First-principles data

MgFeTi4O10 [Amm2] by r2SCAN+U -> share of the positive part of the expansion at 300 K that modes with a negative Grüneisen parameter cancel, by r2SCAN+U 6 %, mean linear thermal expansion at 300 K in the full quasi-harmonic approximation by r2SCAN+U 6.3 10⁻⁶/K